Simulation summary

crystal & symmetry & functional & vibrational contribution to the free energy at 50 K [meV/atom] & vibrational contribution to the free energy at 100 K [meV/atom] & vibrational contribution to the free energy at 200 K [meV/atom] & vibrational contribution to the free energy at 298 K [meV/atom] & vibrational contribution to the free energy at 600 K [meV/atom] & vibrational contribution to the free energy at 1000 K [meV/atom] \\
\hline
Pr2Zn6Ge3 & P-62m & DFT (r2SCAN) & 25 & 20 & -3 & -37 & -185 & -442 \\
EuCuSb & P6_3/mmc & DFT (r2SCAN) & 19 & 12 & -16 & -55 & -222 & -502 \\